[r2SCAN] monoclinic Al₂InScN₄ in C2/m, (001)-plane biaxial strain: -1%: longest center-to-vertex distance in the Al coordination polyhedron = 2.103 Å, out-of-plane strain ε⊥ for the (001) orientation = 0.744 %
[r2SCAN] Al3N2P in Imm2: longest center-to-vertex distance in the Al coordination polyhedron = 1.953 Å
[r2SCAN] monoclinic AlIn₄Sb₃P₂ in Cm, (001)-plane biaxial strain: -0.5%: longest center-to-vertex distance in the Al coordination polyhedron = 2.679 Å, out-of-plane strain ε⊥ for the (001) orientation = 0.481 %
[r2SCAN] orthorhombic AlGa₂N₃ in Imm2, (001)-plane biaxial strain: +1%: longest center-to-vertex distance in the Al coordination polyhedron = 1.901 Å, out-of-plane strain ε⊥ for the (001) orientation = -1.095 %
[r2SCAN] orthorhombic AlGa₃PAs₃ in Pmm2, (001)-plane biaxial strain: +0.5%: longest center-to-vertex distance in the Al coordination polyhedron = 2.454 Å, out-of-plane strain ε⊥ for the (001) orientation = -0.444 %
[HSE06] orthorhombic AlGa₃As₂Sb₂ in Pmm2, (100)-plane biaxial strain: +0.8%: longest center-to-vertex distance in the Al coordination polyhedron = 2.645 Å, out-of-plane strain ε⊥ for the (100) orientation = -0.406 %
[r2SCAN] monoclinic InAlGaB₂N₅ in Cm, (001)-plane biaxial strain: -1.6%: longest center-to-vertex distance in the Al coordination polyhedron = 1.900 Å, out-of-plane strain ε⊥ for the (001) orientation = 1.169 %
[r2SCAN] orthorhombic AlNiPtCo₂Si in I2₁2₁2₁, (100)-plane biaxial strain: -0.5%: longest center-to-vertex distance in the Al coordination polyhedron = 2.437 Å, out-of-plane strain ε⊥ for the (100) orientation = 0.491 %
[r2SCAN] orthorhombic Al₂B₃As₃Sb₂ in Imm2: longest center-to-vertex distance in the Al coordination polyhedron = 2.577 Å
[r2SCAN] monoclinic AlNaSe₂ in C2, uniaxial [010] strain of +2.4%: longest center-to-vertex distance in the Al coordination polyhedron = 2.403 Å, average transverse strain = -0.318 %
[r2SCAN] monoclinic Al₂Te₃ in Cc, pressure: 1 GPa: longest center-to-vertex distance in the Al coordination polyhedron = 2.671 Å, volume change = -3.320 %
[r2SCAN] V5Al in Cmmm: longest center-to-vertex distance in the Al coordination polyhedron = 3.048 Å
[r2SCAN] monoclinic GaAl₂Zn₆V₃ in C2/m, (001)-plane biaxial strain: -1.5%: longest center-to-vertex distance in the Al coordination polyhedron = 2.697 Å, out-of-plane strain ε⊥ for the (001) orientation = 0.807 %
[r2SCAN] Ga2Al3P3As2 in Imm2, at 3 GPa: longest center-to-vertex distance in the Al coordination polyhedron = 2.419 Å, volume change = -3.305 %
[r2SCAN] ScIn2AlN4 in Amm2, at 10 GPa: longest center-to-vertex distance in the Al coordination polyhedron = 1.942 Å, volume change = -5.618 %
[r2SCAN] orthorhombic AlBN₂ in Pmc2₁: longest center-to-vertex distance in the Al coordination polyhedron = 1.883 Å
[r2SCAN] Al6P5As in C222: longest center-to-vertex distance in the Al coordination polyhedron = 2.433 Å
[r2SCAN] orthorhombic Al₂In₂NP₃ in Amm2, (001)-plane biaxial strain: -4.5%: longest center-to-vertex distance in the Al coordination polyhedron = 1.931 Å, out-of-plane strain ε⊥ for the (001) orientation = 5.009 %
[r2SCAN] ScGaAl2N4 in Pmm2, +1.5% biaxial strain in the (001) plane: longest center-to-vertex distance in the Al coordination polyhedron = 1.922 Å, out-of-plane strain ε⊥ for the (001) orientation = -1.912 %
[r2SCAN] Al2B3N5 in Imm2, -1% biaxial strain in the (001) plane: longest center-to-vertex distance in the Al coordination polyhedron = 1.866 Å, out-of-plane strain ε⊥ for the (001) orientation = 0.668 %
[r2SCAN] orthorhombic AlGaNbTi in Pmmm, (100)-plane biaxial strain: -2%: longest center-to-vertex distance in the Al coordination polyhedron = 2.834 Å, out-of-plane strain ε⊥ for the (100) orientation = 2.538 %
[r2SCAN] AlInSbBi in Pmm2: longest center-to-vertex distance in the Al coordination polyhedron = 2.762 Å
[HSE06+D3] triclinic Al₄Te₃SeAt₄ in P1: longest center-to-vertex distance in the Al coordination polyhedron = 2.690 Å
[r²SCAN+rVV10] monoclinic AlB₂N₃ in Cm, uniaxial [100] strain of -2%: longest center-to-vertex distance in the Al coordination polyhedron = 1.898 Å, average transverse strain = 0.143 %